{"formula": "As substituting for Si at the Σ9 (221)[1-10] symmetric tilt grain boundary in diamond-cubic Si", "case": "substituting for Si 1.2 Å from the boundary plane, charge 0, one solute atom per 1.33 nm²", "xc": "DFT (r2SCAN)", "remark": "not checked against measurements; a carrier is delocalized, so it depends on the cell's size", "impurity segregation energy with respect to the substitutional position in bulk Si (negative = attractive) [eV]": -0.09}
{"formula": "WSe2", "case": "Se recoil, 2H polytype, bonded to 3 W, 168-atom cell at 0 K, r2SCAN+rVV10 lattice, recoil about 3° off [11-20] and 47° from a bonded neighbour, impact parameter 0.2 Å to the Se atom 3.3 Å ahead", "xc": "r2SCAN molecular dynamics", "maximum PKA displacement at a recoil energy of 6.91 eV [angstrom]": 1.25, "maximum PKA displacement at a recoil energy of 9.95 eV [angstrom]": 1.59, "maximum PKA displacement at a recoil energy of 14.3 eV [angstrom]": 2.39, "maximum PKA displacement at a recoil energy of 17.2 eV [angstrom]": 2.63, "maximum PKA displacement at a recoil energy of 20.6 eV [angstrom]": 2.77, "maximum PKA displacement at a recoil energy of 24.8 eV [angstrom]": 2.88}
{"formula": "Zn2SnO4 (P4122) with Mo on 12.5% of the Sn sites (1.5×10²¹ cm⁻³)", "case": "periodic array of neutral dopants, at the undoped r2SCAN lattice, no spin-orbit coupling", "xc": "TASK on r2SCAN geometries", "remark": "not checked against measurements", "theoretical centre of the lowest majority-spin Mo d defect level in the gap relative to the valence-band edge [eV]": 1.92, "theoretical bottom of the lowest majority-spin Mo d level in the gap (above the valence band edge) [eV]": 1.82, "theoretical top of the lowest majority-spin Mo d level in the gap above the valence band edge [eV]": 2.01, "occupation of the lowest majority-spin Mo d level in the band gap [%]": 100, "share on Mo of the lowest majority-spin Mo d level in the gap [%]": 73}
{"formula": "the aqueous equilibrium [Mn(CH2N5)(H2O)5]⁺ ⇌ [Mn(CH2N5)(OH)(H2O)4] + H⁺", "case": "ligand, in any protonation state: 5-aminotetrazolate", "xc": "ωB97M-V/SMD//B3LYP-D4 with no outer waters and a literature proton hydration energy", "remark": "this method missed its lab check; the method's mean absolute error on like measurements is 4.1 log units", "−log Ka at 25 °C": 11.7, "standard Gibbs free energy change for the reaction at 25 °C [kJ mol⁻¹]": 66.6}
{"formula": "fluorine-terminated (101) surface of α-cristobalite SiO2 with 4.9 F atoms/nm²", "case": "C atom (bonded to 3 H and C; one of 2 alike) of intact adsorbed AlMe2(OiPr), surface coverage 0.61 nm⁻²", "xc": "r2SCAN on r2SCAN+rVV10 geometries", "ground-state q_Bader(C) [e]": 0.04, "final-state Bader charge of C, including the core-hole charge [e]": -1.11, "Bader electrons gained by the adsorbate upon core-hole creation (overestimates the charge transfer)": 0.07, "initial-state C 1s CLS range over like atoms (max − min) [eV]": 0.31}
{"formula": "(111) surface of CoSi2, terminated by a Si-Co-Si trilayer and initially bare, after adsorbing 3.6 I per square nanometre", "case": "reaction I(g) → I(surface), surface unit cell of 1.10 nm²", "xc": "RPBE//r2SCAN+rVV10", "remark": "not checked against measurements", "average ΔE of reaction over the coverage range from zero to the present coverage [eV]": -1.96}
{"formula": "wurtzite AlN", "sg": "P63mc", "case": "Hf on Al's site next to interstitial N, charge 0, Cs symmetry, atom: the defect's N, with 1 N, 2 Al and 1 Hf as neighbours", "xc": "DFT (r2SCAN)", "Einstein wavenumber ν̃_E in the stiffest direction with the remaining atoms held fixed [1/cm]": 918, "Einstein wavenumber along the intermediate principal axis (all other atoms fixed) [1/cm]": 558, "lowest principal Einstein frequency of the atom with the rest of the lattice held fixed [1/cm]": 517}
{"formula": "vacancy of Sn beside an adatom of H in free-standing monolayer 1T-SnS2", "xc": "hybrid DFT (HSE06)", "remark": "the defect holds the carrier little better than the perfect sheet does; the same atoms are lower as another defect; such values missed their lab check", "(+1/+2) CTL above the VBM [eV]": -0.41, "(+1/+2) CTL below the CBM [eV]": 2.93, "absolute (+2/+1) transition level (vacuum level = 0) [eV]": -7.85}
{"formula": "MoSi2", "sg": "I4/mmm", "case": "off-stoichiometric, +0.2 at.% Si", "xc": "r2SCAN + dilute-defect thermodynamics", "remark": "this method missed its lab check on diffusion in compounds; a lower path may exist; may not be converged with the cell's size", "effective activation energy for diffusion in the basal plane via the Si antisite-vacancy pair at 300 °C (formation + migration) [eV]": 4.44, "basal-plane apparent activation energy for diffusion by the Mo interstitial mechanism at 300 °C, formation plus migration [eV]": 12.52}
{"formula": "rearranged bare-surface C54-TiSi2(001) with 7.7 Br atoms per nm² adsorbed", "case": "reaction HBr(g) → Br(surface) + 1/2 H2(g), surface unit cell of 1.57 nm²", "xc": "RPBE//r2SCAN+rVV10", "remark": "not checked against measurements; a rebuilt layer, which a real surface needn't reach", "average ΔE of reaction over the coverage range from zero to the present coverage [eV]": -1.04}
{"formula": "the gas-phase ligand exchange Ni(EtCp)2 + Al(CH3)3 → Ni(EtCp)(CH3) + Al(EtCp)(CH3)2", "xc": "ωB97X-D3(BJ)", "length of the newly formed Ni–C bond in the first product [angstrom]": 1.95, "Mayer bond order of the first product's new nickel–carbon bond": 1.04, "Hirshfeld charge q(Ni) in the first product [e]": 0.27, "distance between the newly bonded Al and C atoms in the second product [angstrom]": 2.25, "Mayer bond order of the second product's new aluminum–carbon bond": 1.87, "Hirshfeld charge of the aluminum atom in the second product [e]": 0.48}
{"formula": "precursor complex for the gas-phase Nb(CH3)3Cl2 + SiF2 → Nb(SiF2CH3)(CH3)2Cl2 insertion", "case": "singlet state", "xc": "ωB97X-D3(BJ)", "entropy change from the isolated reactants at 298 K and 1 bar [J/(mol K)]": -150.0, "d(Cl–Si) of the additional bond between the reactants [angstrom]": 2.77, "MBO of the extra Cl–Si bond between the two reactants": 0.24, "Hirshfeld charge of the first reactant fragment [e]": 0.10}